DFT results

We ran MACE-MPA-0 (machine-learned potential) on orthorhombic Pb₂TiNbO₆ (Amm2) (remark: doubtful: it relaxed to a cell whose proportions differ from the given one's by over 8%) and found that its Hill-averaged shear modulus GH is 36.89 GPa, its VRH Young's modulus is 97.20 GPa, its Hill-averaged Poisson ratio is 0.317, its polycrystalline longitudinal sound velocity is 4.285 km/s, its isotropic aggregate VS is 2.216 km/s and its Debye temperature (elastic) is 303.6 K. We ran PBEsol on orthorhombic TiWN₂ (Pmm2) and found that its Hill-averaged shear modulus GH is 260.6 GPa, its VRH Young's modulus is 627.1 GPa, its Hill-averaged Poisson ratio is 0.203, its polycrystalline longitudinal sound velocity is 7.935 km/s, its isotropic aggregate VS is 4.843 km/s and its Debye temperature (elastic) is 746.5 K. When tetragonal SrCaHf₂O₆ (P4/mmm) is calculated with MACE-MPA-0 (machine-learned potential), the Hill-averaged shear modulus GH is 89.06 GPa, the VRH Young's modulus is 226.9 GPa, the stiffness matrix element C11 is 339.8 GPa, the stiffness matrix element C12 is 81.91 GPa, the stiffness matrix element C13 is 80.09 GPa and the stiffness matrix element C33 is 341.8 GPa. When half-Heusler ScPtSb is calculated with MACE-MPA-0 (machine-learned potential), the Hill-averaged shear modulus GH is 50.04 GPa, the VRH Young's modulus is 130.9 GPa, the stiffness matrix element C11 is 168.9 GPa, the stiffness matrix element C12 is 86.35 GPa, the stiffness matrix element C44 is 56.89 GPa and the Hill-averaged Poisson ratio is 0.308.